Calculated properties

1. hydroxylated (0001) surface of wurtzite ZnO with 5.6 bridging OH groups per nm², surface Zn atom (bonded to 3 O, and to O of the adsorbate; 1.5 Å below the adsorbate-free surface's top heavy atom) beside the adsorbed product of the step O-ZnMe* + H2O → O-Zn(OH)* + CH4 (earlier: ZnMe2 binds at O-H and loses Me as CH4), 0.92 nm⁻² coverage: HSE06 ΔSCF on r²SCAN+rVV10 geometries (remark: its lab check passed, but had no case like this; the slab has an unscreened polarization field; the slab's own field lowers the top's lines by roughly 0.2 eV against the substrate's; its calibration, in a metal, may not carry over; the product may have lower forms) core-level Zn 2p3/2 binding energy (from the vacuum level of the adsorbate-free surface, calibrated to one measured line) 1024.15 eV